Computed values

rev-vdW-DF2 gives the reaction CH2C(CH2)N* → CH2C(CH)N* + H* on Ni/Si-terminated NiSi(010) (axes b < a < c) (remark: the surface itself rearranges) a stretched C-H bond length in the TS geometry (bond breaking) of 2.02 Å, an absolute value of the transition-state imaginary frequency, frozen slab of 501 1/cm, a Q_ads^TS (Bader, net) of -2.06 e and a ZPE correction to Ea,fwd of -0.16 eV.
HSE predicts that P on Al's site in wurtzite AlN [P63mc] (net spin 1 μB at charge +1 and 0 μB at charge 0, in a metastable form at charge 0) (remark: one charge is never the lowest (negative U)) has a mass-weighted displacement ΔQ between charge states +1 and 0 of 4.22 amu^½ Å and a peak atomic displacement for the +1/0 charge-state pair of 0.61 Å.
r2SCAN+rVV10 on rev-vdW-DF2 geometries gives an ordered monolayer of the thiol C6H6S (R-SH → RS* + ½ H2, R = phenyl) on bare TiC(100) (3.57 molecules per nm², 1 per cell) (remark: not checked against measurements) an energy change per molecule on reaction of the gas with the uncoated surface (negative if energy is released) of -1.14 eV and a work function of the bare surface of 4.56 eV.
r2SCAN+rVV10 predicts that the band of the bend of OH bonded to Si (mixed with the Si-O stretch of OH bonded to Si; 2 modes per cell) at the reacting site before the step O-SiMe3* + InMe3 → O-InMe2* + SiMe4 (earlier: SiMe3(NMe2) binds at O-H and loses NMe2 as HNMe2) on OH-terminated α-cristobalite SiO₂(101) with 4.9 single Si-OH groups per nm² (1.6 nm² cell) (remark: not checked against measurements) has an IR intensity per cell from the dynamic dipole normal to the surface of 240 km/mol.
HSE gives oxygen vacancy near the a-Al₂O₃/a-SiO₂ interface (0.5 Å into the amorphous SiO2 from interface 1, total charge +2, reaction: H in the O vacancy + H on a nearby anion → the vacancy + H2) (remark: one path at one site in one model; an end point may not be fully relaxed; not checked against measurements) an Ea (forward) of 1.50 eV.
PBE0-D3(BJ)/SMD//B3LYP-D4 gives HF₂⁻-mediated Zr–O bond scission in the ZrO₂ model cluster Zr(OH)₃-OZr(OH)₃ in water (3 further explicit waters, etchant at 1 mol/L, an alternative to the lowest path found, a path on which the metal first binds the new group) (remark: this method missed its lab check; the metal has fewer neighbors than in many solids, so may react far more easily than its film; the metal may hold too few waters; ωB97M-V's barriers on metals are below measured ones; forms with a further bridge, which can be much lower, were left out) an effective activation Gibbs energy at 25 °C (maximum rise above the lowest preceding minimum, reactants included) of 47.8 kJ/mol.
r²SCAN gives Beᵢ migration in Ta₄N₅ [I4/m] (remark: not checked against measurements; a lower path may be missing) a migration barrier Em (∥ [001]) of 4.58 eV, an upper bound on the 3D migration barrier of 4.65 eV and a formation energy of the highest transition state for Be migration, referenced to bulk Be of 5.41 eV.
LAK on r2SCAN geometries predicts that an O atom (bonded to 4 In; 3.61 Å from the defect) at interstitial H (charge -1; as a hydroxyl; nearest metals Ga at 2.4 Å, Ga at 2.5 Å, Zn at 2.5 Å, In at 2.7 Å and In at 2.7 Å) in amorphous In-Ga-Zn oxide (In:Ga:Zn = 3:2:1) (remark: such values missed their lab check; a learned potential made the glass; it may ionize in a larger cell; metals trap two of the electrons, and in HSE06 such forms are almost never as stable as charge +1) has a ¹⁷O quadrupolar coupling constant C_Q of 3.19 MHz.
rev-vdW-DF2 on r2SCAN+rVV10 geometries predicts that one H2O molecule in amorphous In2O3 (at one cell's lowest site, centred 2.3 Å from the nearest atom of the undisturbed glass, closest contact H to O 1.50 Å) (remark: not checked against measurements; a learned potential made the glass; for the intact gas, which may also react with the glass; the energy may include a settling of the glass) has an incorporation energy relative to the isolated gas species (negative if bound) of -1.03 eV.
r2SCAN molecular dynamics gives the recoil ejection of Mo from the surface of clean Mo(100) + 7.6 S/nm² (kick along the outward normal to the Mo atom, which has 9 Mo-Mo and 4 Mo-S bonds to the surface and lies 1.25 Å below the highest atom, 0.79 nm² cell at 0 K) (remark: not checked against measurements) an outward kinetic energy of the emitted molybdenum atom far from the surface, estimated for a recoil of 8.432 eV of 0.07 eV, an outward kinetic energy of the emitted molybdenum atom far from the surface, estimated for a recoil of 8.896 eV of 0.50 eV and an outward kinetic energy of the emitted molybdenum atom far from the surface, estimated for a recoil of 9.802 eV of 1.47 eV.
DD-PBE0 on HSE06 geometries gives C replacing O complexed with Zr replacing Hf in ferroelectric orthorhombic HfO₂ (charge +1, spin 1/2, on the O site with 4 Hf at a mean 2.18 Å, about C1 symmetry, nucleus: Hf with 7 O at 2.03 to 2.25 Å, 4.51 Å from the atom with the most spin) (remark: the electron may be partly the host's own) a Voronoi atomic spin population ρ of 0.005 electrons.
r2SCAN ΔSCF on HSE06 geometries predicts that an Al atom (bonded to 3 O at 1.79 to 1.93 Å; 1.7 Å from the defect's centre; 2.5 Å into the amorphous Al2O3 from the interface) at an O vacancy (charge 0; 1.9 Å into the amorphous Al2O3 from the interface) in a stack of β-phase Ga₂O₃(2̄01) with an amorphous Al₂O₃ overlayer (remark: atoms' shifts narrowly missed their lab check; one small model of the interface; the glass has partly ordered; the frozen core made Al's shifts 12% off in test molecules) has an Al 2p binding energy shift relative to the average inside the defect-free amorphous Al₂O₃ of -0.79 eV.
LDA on r2SCAN+rVV10 geometries predicts that a shorted metal-ferroelectric-metal structure of Pca2_1 HfO₂(001) with W(110) as top and bottom electrodes (8 cation planes thick, bcc W strained to fit the film, abrupt single-domain model, polarization counted from cubic fluorite, with 1 O removed for each outermost cation at its top interface, polarized toward the top interface) (remark: not checked against measurements) has a change in electron barrier height at the top interface relative to the stoichiometric interface of -1.43 eV.
optB88-vdW//rev-vdW-DF2 predicts that the elementary step SiH₂Cl₂* → SiH₂Cl* + Cl* on the Si termination of Mo₃Si(110) at 17.7 nm⁻² Mo precoverage (1.35 nm² cell) (remark: the same calculation in rev-vdW-DF2 missed its lab check on clean surfaces' barriers; a reactant or product has no intact minimum; further bonds break past the saddle) has a transition-state energy relative to the gas-phase reactant of -1.20 eV.
harmonic transition-state theory on r2SCAN+rVV10//rev-vdW-DF2 gives CH₃C(CH₃)CH₃* → CH₃C(CH₂)CH₃* + H* on the Al-terminated NiAl(100) surface (remark: the same calculation in rev-vdW-DF2 missed its lab check on barriers) a log10 of the forward rate constant in s⁻¹ at 200 °C of 2.5, a log10 of the forward rate constant in s⁻¹ at 300 °C of 4.2, a log10 of the forward rate constant in s⁻¹ at 400 °C of 5.5 and a log10 of the site-normalized backward rate constant in s⁻¹ at unit coverages, 300 °C of -0.7.
transition-state theory with Eckart tunneling on PBE0-D3(BJ)//ωB97X-D3(BJ) gives the gas-phase abstraction Co(tmeda)Cl2 + OH → Co(CH3N(CH3)CH2CHN(CH3)CH3)Cl2 + H2O (tmeda: tetramethylethylenediamine) (remark: not checked against measurements; spin-contaminated; part of the path wasn't followed, so the barrier may be higher; a far lower saddle may exist) a base-10 logarithm of the limiting high-pressure rate constant k∞ in cm³ molecule⁻¹ s⁻¹ at 100 °C of -12.1, a base-10 logarithm of the limiting high-pressure rate constant k∞ in cm³ molecule⁻¹ s⁻¹ at 200 °C of -12.2, a base-10 logarithm of the limiting high-pressure rate constant k∞ in cm³ molecule⁻¹ s⁻¹ at 300 °C of -12.3 and a base-10 logarithm of the limiting high-pressure rate constant k∞ in cm³ molecule⁻¹ s⁻¹ at 400 °C of -12.3.
ωB97X-D3(BJ) gives the product complex of the gas-phase protolysis RuCl2(CO)3 + HI → RuClI(CO)3 + HCl (singlet) a hydrogen–chlorine distance for the bond that the reaction forms of 1.34 Å and a MBO of the H–Cl bond that forms in the reaction of 0.81.
PBEsol on HSE06 geometries gives Hf replacing Al complexed with Mg replacing Al in α-Al₂O₃ [R3̄c] (charge +1, spin 1/2, about C1 symmetry, nucleus: O with 3 Al at 1.84 to 2.02 Å and 1 Mg at 2.36 Å, with the most spin) a ¹⁷O isotropic hyperfine coupling constant of -25.9 MHz, an anisotropic ¹⁷O hyperfine coupling constant b (A∥ = a + 2b) of -67.4 MHz, an oxygen-17 quadrupole coupling constant (QCC) of -6.43 MHz and a Voronoi atomic spin population ρ of 0.434 electrons.
LAK on r2SCAN geometries gives a Zn atom (bonded to 4 O; 2.66 Å from the defect) at interstitial H (charge -1; as a hydroxyl; nearest metals Zn at 2.5 Å, Zn at 2.6 Å, Zn at 2.7 Å, In at 2.9 Å and Zn at 3.2 Å) in amorphous In-Zn-O with In:Zn = 1:1 (remark: such values missed their lab check; a learned potential made the glass; it may ionize in a larger cell; metals trap two of the electrons, and in HSE06 such forms are almost never as stable as charge +1; the sign means little, as η is near 1) a zinc-67 quadrupolar coupling C_Q of 14.8 MHz.
HSE predicts that an In atom (bonded to 5 O at 2.03 to 2.15 Å; 2.8 Å from the defect's centre; 4.7 Å into the amorphous InGaZnO4 from the interface) at interstitial H (charge +1; 5.8 Å into the amorphous InGaZnO4 from the interface) in a stack of amorphous HfO2 on amorphous InGaZnO4 (remark: one small model of the interface) has a q_IAO(In) in the ground state of 1.25 e.
ωB97X-D3(BJ) predicts that gaseous Zr(N(CH3)2)3(NH2) has a μ of 0.41 D.
PBEsol on rescaled r2SCAN geometries predicts that interstitial He in Ti2AlC [P63/mmc] (most stable site, He next to 2 Ti and 3 Al, He taken from He gas) (remark: not checked against measurements) has an E_sol (no ZPE) of 2.39 eV and an energy of solution corrected for zero-point vibrations using r2SCAN frequencies of 2.46 eV.
LAK on r2SCAN geometries gives a Ga atom (bonded to 4 O; 3.09 Å from the defect) at an O vacancy (charge +2; the missing O was bonded to 2 Ga and 1 Zn; nearest metals Ga at 2.1 Å, Zn at 2.1 Å, Ga at 2.5 Å, Zn at 2.8 Å and Ga at 3.1 Å) in amorphous Ga-Zn-O with Ga:Zn = 2:1 (remark: such values missed their lab check; a learned potential made the glass; includes a lasting rearrangement of the glass) a ⁷¹Ga quadrupole coupling constant (C_Q) of 24.1 MHz.
r2SCAN+rVV10 predicts that the reaction Ga-O + HBr → Ga-Br + H-O of one molecule with one Ga-O bond in a-Ga₂O₃ (at one 1.84 Å bond picked as typical, with the attacked Ga bonded to 4 O, and the leaving O to 3 Ga at angles of 114° and 114° to the bond, in the product) (remark: a learned potential made the glass; other bonds change too; the molecule falls apart with no barrier; the attacked bond doesn't fully break) has a Ga–O distance for the scissile bond (attacked to departing atom) of 1.85 Å, a d(Ga–Br) between the attacked atom and the Br from the molecule of 2.65 Å, a Br–H distance (Br from the molecule, H the transferred atom) of 2.93 Å and a distance between the leaving-group oxygen and the transferring hydrogen of 1.02 Å.
GGA-PBEsol gives the band of the scissor of NH2 bonded to Hf and Si (2 modes per cell) at the reacting site after the step N-H* + N-HfCl3* → (N)2HfCl2* + HCl (earlier: HfCl4 binds at N-H and loses Cl as HCl) on β-Si3N4(0001) with 6.0 NH2 and 6.0 NH per nm² (1.5 nm² cell) (remark: such values missed their lab check in r2SCAN+rVV10; another conformer than in r2SCAN+rVV10; the product may have lower forms) a harmonic vibrational frequency (intensity-weighted average) of 1483 1/cm.
r²SCAN predicts that an O atom (neighbours Ga at 1.90 Å (which has 4 O), Ga at 1.93 Å (4 O), Ga at 1.98 Å (5 O); 2.38 Å from the defect) at an O vacancy (charge 0; the missing O was bonded to 3 Ga; nearest metals Ga at 1.5 Å, Ga at 1.6 Å, Ga at 2.4 Å, In at 3.4 Å and Ga at 3.4 Å) in amorphous In-Ga-O with In:Ga = 1:1 (remark: such values missed their lab check; a learned potential made the glass) has a ¹⁷O quadrupolar coupling constant C_Q of 4.77 MHz and an asymmetry ηQ of the quadrupole coupling tensor of 0.46.
GGA-PBEsol predicts that Geᵢ migration in cubic BAs [F4̄3m] (path: the lowest for long-range travel, charge 0) (remark: not checked against measurements) has an activation barrier for hopping of 1.61 eV, a pressure derivative of the migration barrier, dE_m/dP of -2.8 Å3, a strain derivative of the migration barrier for biaxial strain in the (001) plane (tensile positive), minimum over orientations of -34 meV/%, a strain derivative of the migration barrier for biaxial strain in the (001) plane (tensile positive), maximum over orientations of 159 meV/%, a smallest signed change in migration barrier per unit tensile strain over all orientations, uniaxial stress along [110] of -42 meV/% and a largest (most positive) strain coefficient of the migration energy among orientations, under uniaxial tension along [110] of 122 meV/%.
RPBE//rev-vdW-DF2 gives the reaction Pt(CH3)2(cod)(g) + CH3CH(CH3)OH(g) → Pt(s) + CH3C(CH3)O(g) + 5 C2H2(g) + 5 H2(g) (cod: 1,5-cyclooctadiene) (remark: this method missed its lab check, putting depositions too far uphill) an electronic reaction energy ΔEr of 12.02 eV, a thermodynamic driving force as ΔG of reaction at 200 °C, each gas at 1 bar of 4.06 eV, a thermodynamic driving force as ΔG of reaction at 300 °C, each gas at 1 bar of 2.71 eV and a thermodynamic driving force as ΔG of reaction at 400 °C, each gas at 1 bar of 1.35 eV.
r²SCAN gives nickel on the indium sublattice at the In-core 90° Shockley partial dislocation in InP [F4̄3m] (Burgers vector 1/6⟨112⟩, line along ⟨110⟩, glide plane (111), core structure: glide set, with the double-period reconstruction, one defect per 16.7 Å of line) (remark: this method missed its lab check in Si) a defect–dislocation binding energy for q = 0, positive for attraction of 0.95 eV.
r²SCAN gives B on Si's site next to B on Si's site in 4H-SiC [P63mc] (4H polytype, charge 0, C1 symmetry, local vibrational mode: the highest of 4, mainly a stretch of C-B) (remark: may lie within the host's longitudinal optical band) a Δω_harm (¹¹B → ¹⁰B, both defect B atoms) of 21.4 1/cm.
r2SCAN with HSE06 band edges gives an Ag interstitial defect in MgAl₂O₄ spinel (remark: a lower state may be missing; such peaks were too low in GaN) a luminescence peak if a centre of charge +2 captures an electron radiatively of 4.36 eV.
binary-encounter-Bethe (BEB) theory on G0W0 levels//ωB97X-D3(BJ) predicts that gaseous Si(OMe) (name: methoxosilicon) (remark: not checked against measurements) has a total electron impact ionisation cross-section at 8 eV of 0.285 Å², a total electron impact ionisation cross-section at 10 eV of 0.754 Å², a total electron impact ionisation cross-section at 12 eV of 1.22 Å², a total electron impact ionisation cross-section at 15 eV of 2.26 Å², a total electron impact ionisation cross-section at 20 eV of 4.03 Å² and a total electron impact ionisation cross-section at 30 eV of 6.46 Å².